Q: What does DFT (PBEsol) give for lanthanum copper phosphide (LaCuP) (space group Cmcm)?
A: The atomic volume is 19.3 A^3/atom.

Q: What does hybrid DFT (HSE06) give for GaAlAsSb (space group Pmc2₁)?
A: The atomic volume is 25.9 A^3/atom.

Q: What does DFT (r2SCAN) give for tin lead mercury selenide (Sn₂Pb₂HgSe₅) (space group Cm) (remark: doubtful: the cells may differ in a second way, such as a distortion that only some of them made, so their differences needn't come from the stated change)?
A: The atomic volume is 27.9 A^3/atom.

Q: What does MACE-MPA-0+D3(BJ) (machine-learned potential) give for barium strontium copper oxide (BaSr₃Cu₄O₆) (space group P1)?
A: The atomic volume is 18.9 A^3/atom.

Task: estimate the PET-OMat-S (machine-learned potential) result for Zn₂InSiAs₄ (space group Fmm2).
Answer: atomic volume 24.1 A^3/atom

Q: What does DFT (PBEsol) give for TaNb₃Ni₄Pt₄ intermetallic (space group Pmm2)?
A: The atomic volume is 14.2 A^3/atom.

Task: estimate the DFT-LDA result for C11b HfPd₂.
Answer: atomic volume 16.0 A^3/atom

Q: What does DFT (PBEsol) give for lanthanum nickel aluminum germanide (La₂NiAl₄Ge₂) (space group I4/mmm)?
A: The atomic volume is 19.7 A^3/atom.

Q: What does DFT (PBEsol) give for Al5Se8 (space group F-43m)?
A: The atomic volume is 21.5 A^3/atom.

Task: estimate the MACE-MPA-0 (machine-learned potential) result for WSeO₆ (space group P312).
Answer: atomic volume 10.9 A^3/atom

Q: What does hybrid DFT (HSE06) give for Lu2PdCu (space group Pmc21)?
A: The atomic volume is 21.0 A^3/atom.

Q: What does mBEEF give for Ba6MgPbO2 (space group Fm-3m)?
A: The atomic volume is 34.3 A^3/atom.